DFT results

compound, case, functional, remark, ECoN in cation layer 1 (numbered from the side with the higher vacuum level), ECoN in cation layer 2 (numbered from the side with the higher vacuum level), ECoN in cation layer 3 (numbered from the side with the higher vacuum level), ECoN in cation layer 4 (numbered from the side with the higher vacuum level), ECoN in cation layer 5 (numbered from the side with the higher vacuum level), ECoN in cation layer 6 (numbered from the side with the higher vacuum level)
a free-standing (112) film of 8 cation layers cut from tetragonal (P42/nmc) HfO2, "indexed on a 3.6 × 3.6 × 5.2 Å cell, with 1 NH3 taken up on each face per 36 Å² cell", r2SCAN+rVV10, not checked against measurements; it may have no barrier to the lower form; sensitive to the arrangement of H; only metastable, 5.7, 6.1, 7.1, 6.2, 6.4, 6.7